Simulation summary

Y3Sc2InN6 (P2/m, #10); DFT-PBE (remark: without LO-TO splitting); maximum zone-center phonon frequency (no LO-TO splitting) 610 1/cm
MnNiAsBr (P3m1, #156); PET-OMat-S (machine-learned potential) (remark: without LO-TO splitting); maximum zone-center phonon frequency (no LO-TO splitting) 243 1/cm
Ti3Mo3Co7 (R3m); EAM (force field) (remark: without LO-TO splitting); maximum zone-center phonon frequency (no LO-TO splitting) 374 1/cm
TaSi3C4 (P3m1); GFN1-xTB (tight binding) (remark: without LO-TO splitting); maximum zone-center phonon frequency (no LO-TO splitting) 786 1/cm
AgIn (P-6m2), +1.5% biaxial strain in the (0001) plane; DFT-PBEsol (remark: without LO-TO splitting); maximum zone-center phonon frequency (no LO-TO splitting) 154 1/cm
Al3Nb3N8 (Pm, #6); SevenNet-l3i5 (machine-learned potential) (remark: without LO-TO splitting); maximum zone-center phonon frequency (no LO-TO splitting) 878 1/cm
Pb2SnTiO6 (P4mm, #99); DFT-PBEsol (remark: without LO-TO splitting); maximum zone-center phonon frequency (no LO-TO splitting) 730 1/cm
TiNbRu2 (P4/mmm, #123), -0.75% uniaxial deformation along [110]; DFT-PBEsol (remark: without LO-TO splitting); maximum zone-center phonon frequency (no LO-TO splitting) 299 1/cm